First-principles data

alpha-calcium zinc phosphate / Boltzmann equation in r2SCAN / off-diagonal fraction κ_OD/κ_L at 300 K (BTE, r2SCAN) 17.32 % / max/min LTC anisotropy at 300 K (DFT-r2SCAN + BTE) 1.52 / lowest directional κ_L at 300 K (r2SCAN) 1.72 W/(m·K) / average frequency-normalised phonon linewidth at 300 K (Boltzmann transport, r2SCAN) 3.55 % / orientation-averaged phonon thermal conductivity at 300 K from r²SCAN Boltzmann transport calculations 2.14 W/(m·K)
half-Heusler hafnium nickel stannide (F-43m, #216) / Boltzmann equation in r2SCAN / off-diagonal fraction κ_OD/κ_L at 300 K (BTE, r2SCAN) 0.41 % / max/min LTC anisotropy at 300 K (DFT-r2SCAN + BTE) 1.00 / lowest directional κ_L at 300 K (r2SCAN, phonon BTE) 19.07 W/(m·K) / average frequency-normalised phonon linewidth at 300 K (Boltzmann transport, r2SCAN) 0.53 % / orientation-averaged phonon thermal conductivity at 300 K from r²SCAN Boltzmann transport calculations 19.07 W/(m·K) [expt.: thermal conductivity 6.7 W/(m K) (half-Heusler, 298 K)]
AgZn2GaSe4 (I-42m) / Boltzmann equation in r2SCAN / off-diagonal fraction κ_OD/κ_L at 300 K (BTE, r2SCAN) 4.00 % / max/min LTC anisotropy at 300 K (DFT-r2SCAN + BTE) 1.07 / lowest directional κ_L at 300 K (r2SCAN, phonon BTE) 2.80 W/(m·K) / average frequency-normalised phonon linewidth at 300 K (Boltzmann transport, r2SCAN) 2.10 % / orientationally averaged κ_lat at 300 K from r2SCAN 2.93 W/(m·K)
MgZnTeSe (R3m, #160) / Boltzmann equation in r2SCAN+rVV10 / off-diagonal fraction κ_OD/κ_L at 300 K (BTE, r2SCAN) 0.45 % / max/min LTC anisotropy at 300 K (DFT-r2SCAN + BTE) 1.34 / lowest directional κ_L at 300 K (r2SCAN, phonon BTE) 11.13 W/(m·K) / average frequency-normalised phonon linewidth at 300 K (Boltzmann transport, r2SCAN) 0.87 % / orientation-averaged phonon thermal conductivity at 300 K from r²SCAN Boltzmann transport calculations 13.68 W/(m·K)
CaCdZn2Se4 (I-42m) / Boltzmann equation in r2SCAN+rVV10 / off-diagonal fraction κ_OD/κ_L at 300 K (BTE, r2SCAN) 5.69 % / r2SCAN+rVV10 anisotropy ratio (max/min) of the lattice thermal conductivity at 300 K 1.49 / smallest principal value of the lattice thermal conductivity tensor at 300 K from r²SCAN with van der Waals interactions 1.90 W/(m·K) / mean phonon Γ/ω (r2SCAN+vdW, 300 K) 2.0 % / orientation-averaged phonon thermal conductivity at 300 K from r²SCAN Boltzmann transport calculations 2.53 W/(m·K)
RbAs (P2₁2₁2₁, #19) / Boltzmann equation in r2SCAN+rVV10 / off-diagonal fraction κ_OD/κ_L at 300 K (BTE, r2SCAN) 19.87 % / max/min LTC anisotropy at 300 K (DFT-r2SCAN + BTE) 1.94 / lowest directional κ_L at 300 K (r2SCAN, phonon BTE) 0.42 W/(m·K) / average frequency-normalised phonon linewidth at 300 K (Boltzmann transport, r2SCAN) 3.47 % / orientation-averaged phonon thermal conductivity at 300 K from r²SCAN Boltzmann transport calculations 0.57 W/(m·K)
Dy6Pt2O (P21/c) / Boltzmann equation in r2SCAN / off-diagonal fraction κ_OD/κ_L at 300 K (BTE, r2SCAN) 15.27 % / average frequency-normalised phonon linewidth at 300 K (Boltzmann transport, r2SCAN) 4.19 %
filled skutterudite CeRu₄As₁₂ / Boltzmann equation in r2SCAN / off-diagonal fraction κ_OD/κ_L at 300 K (BTE, r2SCAN) 3.07 % / average frequency-normalised phonon linewidth at 300 K (Boltzmann transport, r2SCAN) 0.53 %
Ca₃Fe₂Re₂O₁₂ (P1, #1) / Boltzmann equation in r2SCAN / off-diagonal fraction κ_OD/κ_L at 300 K (BTE, r2SCAN) 17.13 % / average frequency-normalised phonon linewidth at 300 K (Boltzmann transport, r2SCAN) 2.76 %
CaGeO3 wollastonite (P-1) / Boltzmann equation in r2SCAN / off-diagonal fraction κ_OD/κ_L at 300 K (BTE, r2SCAN) 21.79 % / max/min LTC anisotropy at 300 K (DFT-r2SCAN + BTE) 1.40 / lowest directional κ_L at 300 K (r2SCAN, phonon BTE) 2.19 W/(m·K) / average frequency-normalised phonon linewidth at 300 K (Boltzmann transport, r2SCAN) 4.12 % / orientation-averaged phonon thermal conductivity at 300 K from r²SCAN Boltzmann transport calculations 2.65 W/(m·K) / r2SCAN orientationally averaged lattice thermal conductivity κ_lat for 20 nm grains at 300 K 1.42 W/(m·K)
RbK₂Ag₃As₂ (R-3m, #166) / Boltzmann equation in r2SCAN+rVV10 / off-diagonal fraction κ_OD/κ_L at 300 K (BTE, r2SCAN) 8.23 % / max/min LTC anisotropy at 300 K (DFT-r2SCAN + BTE) 1.17 / lowest directional κ_L at 300 K (r2SCAN, phonon BTE) 1.05 W/(m·K) / average frequency-normalised phonon linewidth at 300 K (Boltzmann transport, r2SCAN) 2.67 % / orientation-averaged phonon thermal conductivity at 300 K from r²SCAN Boltzmann transport calculations 1.16 W/(m·K)
La6UO12 (R-3) / Boltzmann equation in r2SCAN / off-diagonal fraction κ_OD/κ_L at 300 K (BTE, r2SCAN) 9.31 % / lattice thermal conductivity anisotropy κ_max/κ_min at 300 K (r2SCAN) 1.21 / lowest directional κ_L at 300 K (r2SCAN) 4.13 W/(m·K) / r2SCAN average phonon linewidth-to-frequency ratio at 300 K 2.4 % / orientation-averaged phonon thermal conductivity at 300 K from r²SCAN Boltzmann transport calculations 4.42 W/(m·K)
Cu₂GaBSe₄ (I-4, #82) / Boltzmann equation in r2SCAN / off-diagonal fraction κ_OD/κ_L at 300 K (BTE, r2SCAN) 2.00 % / max/min LTC anisotropy at 300 K (DFT-r2SCAN + BTE) 1.10 / lowest directional κ_L at 300 K (r2SCAN, phonon BTE) 5.19 W/(m·K) / average frequency-normalised phonon linewidth at 300 K (Boltzmann transport, r2SCAN) 1.90 % / orientationally averaged κ_lat at 300 K from r2SCAN 5.36 W/(m·K)
GaAlN₂ (P3m1, #156) / Boltzmann equation in r2SCAN / off-diagonal fraction κ_OD/κ_L at 300 K (BTE, r2SCAN) 0.00 % / lattice thermal conductivity anisotropy κ_max/κ_min at 300 K (r2SCAN) 1.6 / lowest directional κ_L at 300 K (r2SCAN) 133.08 W/(m·K) / r2SCAN average phonon linewidth-to-frequency ratio at 300 K 0.3 % / orientation-averaged phonon thermal conductivity at 300 K from r²SCAN Boltzmann transport calculations 186.59 W/(m·K)
Ba₃Nb₄O₁₂ (Im-3m, #229) / Boltzmann equation in r2SCAN / off-diagonal fraction κ_OD/κ_L at 300 K (BTE, r2SCAN) 7.14 % / average frequency-normalised phonon linewidth at 300 K (Boltzmann transport, r2SCAN) 1.82 %
Zn₂SiTe₄ (I-42m, #121) / Boltzmann equation in r2SCAN / off-diagonal fraction κ_OD/κ_L at 300 K (BTE, r2SCAN) 1.08 % / max/min LTC anisotropy at 300 K (DFT-r2SCAN + BTE) 1.48 / lowest directional κ_L at 300 K (r2SCAN, phonon BTE) 4.70 W/(m·K) / average frequency-normalised phonon linewidth at 300 K (Boltzmann transport, r2SCAN) 0.96 % / orientation-averaged phonon thermal conductivity at 300 K from r²SCAN Boltzmann transport calculations 5.44 W/(m·K) / r2SCAN orientationally averaged lattice thermal conductivity κ_lat for 20 nm grains at 300 K 1.36 W/(m·K)